Simulation summary

## orthorhombic TiMg2GeN4 (Pmn21, No. 31), hole transport
HSE06 + SOC results
peak relaxation-time-normalized power factor at room temperature with S at least 100 μV K⁻¹ in absolute value: 11 ×10¹⁰ W/(m K² s)

## orthorhombic SnBa2Sb2 (Cmc21, No. 36)
r2SCAN+rVV10 results
mean force-constant self-term for Ba: 52 N/m
mean force-constant self-term for Sn: 87 N/m
mean force-constant self-term for Sb: 75 N/m